DFT-HSE06 gives Na2ZnSnS4 (I-42m, no. 121) (remark: doubtful) a reciprocal of the direction-averaged inverse hole effective mass of 1.612 m0.
DFT-r2SCAN predicts that a (110)-oriented IrRh2Pt surface (P4/mmm, no. 123) (9.6 Å film) has an electron work function of 5.36 eV.
DFT-PBEsol gives a neutral O vacancy (next to 2 Ti and 1 Zr) in ZrTi2GeO8 (C222) (72-atom cell, from the pure elements) an E_form of 5.40 eV.
DFT-r2SCAN predicts that a neutral Nb vacancy in TaNb3C4 (Pm-3m) (32-atom cell) has a density of states N(E) averaged over approximately EF ± 0.4 eV of 0.329 states/eV per atom.
DFT-r2SCAN predicts that a (11-20)-oriented CdHg2Zn2Se5 surface (R3m, no. 160) (4.2 Å film) has a calculated Eg^dir of 1.991 eV.
MACE-MPA-0 (machine-learned potential) predicts that a (10-10)-oriented Mg3La3Au2In surface (P-62m, no. 189) (6.5 Å film) has a surface energy σ of 0.83 J m⁻².
v2-sregTM predicts that Zr2PdAl (P4/mmm) has a density of states N(E) averaged over approximately EF ± 0.4 eV of 0.766 states/eV per atom.
DFT-r2SCAN predicts that the (110) surface of AuGeP2 (I-42d) (9.8 Å film) has a density of states N(E) averaged over approximately EF ± 0.2 eV of 0.278 states/eV per atom.
r²SCAN+D4 predicts that a neutral phosphorus vacancy defect (VP) (site 1 of 2) in In5P2Sb3 (Cm, no. 8) (40-atom cell, from the pure elements) (remark: doubtful) has an E_form of 2.09 eV.
DFT-r2SCAN gives PdNiAuIn2 (P3m1, no. 156) a calculated Eg of 0.00 eV.
DFT-PBEsol gives the (100) surface of TaNb5W2 (I4/mmm) (4.6 Å film) an electron work function of 4.57 eV.
DFT-HSE06 gives a (100)-oriented W7Mo5 surface (C2/m, no. 12) (6.7 Å film) a calculated Eg of 0.00 eV.
DFT-r2SCAN gives the (100) surface of La2SnSe5 (Pbam) (8.1 Å film) a surface energy σ of 0.33 J m⁻².
SOGGA11-X predicts that Rb2InBiBr5Cl (P1, no. 1) (remark: doubtful: it includes the strain energy of another functional's geometry) has a ΔE_mix vs. R3 Rb2InBiCl6 and R3 Rb2InBiBr6 of -0.868 meV/atom.
DFT-r2SCAN predicts that SnSi6C4Ge3 (P1) has an a-axis length of 3.479 angstrom, a b-axis length of 3.479 angstrom and a unit cell dimension c of 20.61 angstrom.
r²SCAN+rVV10 gives MgPd5Ag4 (P4/mmm, no. 123) a volume of 15.7 Å3/atom.
DFT-r2SCAN gives a neutral fluorine vacancy defect (VF) (site 1 of 4) in TlInTiF6 (Cm, no. 8) (36-atom cell) a mean radial shift ⟨Δr⟩ of the defect's first neighbours (negative if inward) of 0.264 angstrom and a greatest distance moved by any host atom of 0.411 angstrom.
r²SCAN+D3(BJ) predicts that a neutral gallium vacancy defect (VGa) (site 1 of 3) in In3Ga3Se5Te (P3m1, no. 156) (48-atom cell) has a calculated largest gap near EF of 0.452 eV and a calculated gap between the highest occupied and lowest unoccupied levels of 0.000 eV.
DFT-HSE06 gives CsRu2P2 (I4/mmm, no. 139) a bulk modulus K of 58 GPa.
mBEEF gives Co2Ni (I41/amd, no. 141) (remark: doubtful: it includes the strain energy of another functional's geometry) an E_form of -0.05 eV per atom.
DFT-PBEsol gives a neutral gallium vacancy defect (VGa) (site 2 of 2) in LiAgGa2S4 (I-4, no. 82) (32-atom cell) (remark: doubtful) a net magnetic moment of the simulation cell (spin only) of 0.152 Bohr magnetons and a highest spin moment of any atom of 0.011 Bohr magnetons.
DFT-HSE06 predicts that phosphorus-site silicon (SiP) (site 1 of 3) in In7P6As (P1, no. 1) (1 in 18) (remark: doubtful: the k-mesh, or the interpolation on it, may be too coarse) has a calculated largest gap near EF of 1.079 eV.
DFT-HSE06 gives a neutral S vacancy (site 2 of 2) in a sheet of ZrS2Br2 (30-atom cell) (remark: doubtful) an E_vac − E_CBM of 4.26 eV.
DFT-PBEsol gives tellurium-site antimony (SbTe) (site 2 of 2) in Cd3SeTe2 (P63mc, no. 186) (1 in 12) (remark: doubtful) a net magnetic moment of the simulation cell (spin only) of 0.480 Bohr magnetons and a highest spin moment of any atom of 0.099 Bohr magnetons.
DFT-PBEsol predicts that a (001)-oriented VPt5Ni6 surface (Immm, no. 71) (5.6 Å film) has a density of states N(E) averaged over approximately EF ± 0.2 eV of 1.474 states/eV per atom, a spin polarization P close to the Fermi level of -36.94 % and a highest spin moment of any atom of 0.503 Bohr magnetons.
DFT-HSE06 gives palladium-site copper (CuPd) (11-fold site) in Pd2Ge (P31m, no. 157) (1 in 18) a density of states N(E) averaged over approximately EF ± 0.4 eV of 0.157 states/eV per atom.
DFT (LDA) predicts that Ga16BiSe15 (P3m1, no. 156) (remark: doubtful) has a highest spin moment of any atom of 0.141 Bohr magnetons.
DFT (LDA) predicts that Na2Ga2O2SSe (Pm, no. 6) has a calculated largest gap near EF of 2.167 eV and a calculated gap between the highest occupied and lowest unoccupied levels of 2.167 eV.
r²SCAN+D3(BJ)-ATM predicts that a neutral hydrogen interstitial defect (H_i) in Zr4C3Si (P63/mmc, no. 194) (64-atom cell) (remark: doubtful) has a density of states N(E) averaged over approximately EF ± 0.4 eV of 0.200 states/eV per atom.
DFT-HSE06 gives a (100)-oriented KAgF5 surface (C2/m, no. 12) (4.2 Å film) a calculated Eg of 0.00 eV.
rev-vdW-DF2 predicts that a neutral copper interstitial defect (Cu_i) in MoSi2C3 (P63mc, no. 186) (48-atom cell) has a density of states N(E) averaged over approximately EF ± 0.4 eV of 0.341 states/eV per atom.
BLYP predicts that elpasolite Rb2NaAlF6 (Fm-3m, no. 225) has a calculated largest gap near EF of 7.317 eV and a calculated gap between the highest occupied and lowest unoccupied levels of 7.317 eV.